Simulation summary

When YTe3 (yttrium tritelluride) (space group Cmcm) (r2SCAN structure, axes a < c < b) is calculated with DFT (PBEsol) (remark: without dispersion, so weakly bound layers or chains may lie too far apart), the mean Fermi velocity is 14.1 ×10⁵ m/s.
We ran r2SCAN with spin–orbit coupling on AsLaRh (space group I4_1md) (r2SCAN structure) and found that its mean Fermi velocity is 4.13 ×10⁵ m/s.
When FeB-type YPt (space group Pnma) (r2SCAN structure, axes b < c < a) is calculated with DFT (PBEsol), the mean Fermi velocity is 4.76 ×10⁵ m/s.
When La7Ni16 (space group I-42m) (r2SCAN structure) is calculated with r2SCAN with spin–orbit coupling, the mean Fermi velocity is 1.85 ×10⁵ m/s.
We ran DFT (PBEsol) on Chevrel-phase Mo3S4 (r2SCAN structure) and found that its mean Fermi velocity is 2.00 ×10⁵ m/s.
We ran LAK on AgAuCl6Cs2 (space group Fm-3m) (r2SCAN structure) (remark: without dispersion, so weakly bound layers or chains may lie too far apart) and found that its mean Fermi velocity is 5.90 ×10⁵ m/s.
We ran DFT (PBEsol) on O6RbTe2 (space group Fd-3m) (r2SCAN structure) and found that its mean Fermi velocity is 5.68 ×10⁵ m/s.
When B2GaIr5Mg2 (space group P4/mbm) (r2SCAN structure) is calculated with DFT (PBEsol), the mean Fermi velocity is 6.86 ×10⁵ m/s.
We ran r2SCAN with spin–orbit coupling on SiTa2V3 (space group P6_3/mmc) (r2SCAN structure) and found that its mean Fermi velocity is 2.69 ×10⁵ m/s.
When CaZn2 (space group Imma) (r2SCAN structure, axes a < b < c) is calculated with r2SCAN meta-GGA, the mean Fermi velocity is 6.73 ×10⁵ m/s.
When ScSn2 (space group I4_1/amd) (r2SCAN structure) is calculated with LAK, the mean Fermi velocity is 6.39 ×10⁵ m/s.
When BaRu4Sb12 (space group Im-3) (r2SCAN structure) is calculated with DFT (PBEsol), the mean Fermi velocity is 3.03 ×10⁵ m/s.
We ran LAK on AgMo6S8 (space group R-3) (r2SCAN structure) and found that its mean Fermi velocity is 2.13 ×10⁵ m/s.
When Li2MgPb (space group Fm-3m) (r2SCAN structure) is calculated with HSE06 hybrid DFT, the mean Fermi velocity is 10.2 ×10⁵ m/s.
When As7Ca2Ni12 (space group P-6) (r2SCAN structure) is calculated with HSE06 hybrid DFT, the mean Fermi velocity is 3.77 ×10⁵ m/s.
We ran DFT (PBEsol) on HgPd5Se (space group P4/mmm) (r2SCAN structure) and found that its mean Fermi velocity is 4.78 ×10⁵ m/s.
We ran r2SCAN with spin–orbit coupling on D023-ZrGa3 (space group I4/mmm) (r2SCAN structure) and found that its mean Fermi velocity is 9.14 ×10⁵ m/s.
When Cu2ZnGeTe4 (space group I-42m) (r2SCAN structure) is calculated with r2SCAN with spin–orbit coupling (remark: without dispersion, so weakly bound layers or chains may lie too far apart; its Fermi surface is small, so slight doping could change this greatly; it has a gap, or nearly one, in some functional, so may be no metal), the mean Fermi velocity is 3.56 ×10⁵ m/s.
When theta-CuGa2 (r2SCAN structure) is calculated with DFT (PBEsol), the mean Fermi velocity is 12.3 ×10⁵ m/s.
When GeIn4La3 (space group I4/mcm) (r2SCAN structure) is calculated with LAK, the mean Fermi velocity is 3.24 ×10⁵ m/s.
We ran DFT (PBEsol) on Cs5Hg19 (space group I4/m) (r2SCAN structure) and found that its mean Fermi velocity is 4.69 ×10⁵ m/s.
We ran DFT (PBEsol) on B2BaRh2 (space group I4/mmm) (r2SCAN structure) and found that its mean Fermi velocity is 5.34 ×10⁵ m/s.
We ran r2SCAN meta-GGA on C4RuSc3 (space group Immm) (r2SCAN structure, axes a < b < c) (remark: the lattice has imaginary phonons at 295 K in one or more functionals) and found that its mean Fermi velocity is 3.89 ×10⁵ m/s.
When LiBaGe2 (space group Pnma) (r2SCAN structure, axes b < a < c) is calculated with DFT (PBEsol), the mean Fermi velocity is 5.88 ×10⁵ m/s.